Computed values

Crystal; Symmetry; Theory; Remark; Bulk/shear modulus ratio; Longitudinal elastic wave velocity (vl) [km/s]; Transverse sound velocity [km/s]; Debye-averaged speed of sound [km/s]; θD [K]; κ_min [W/(m K)]
monoclinic Bi2In3Sr2; C2/m; r²SCAN+rVV10; metallic, and in good metals electrons carry most of the heat; 4.35; 2.61; 1.09; 1.24; 116; 0.27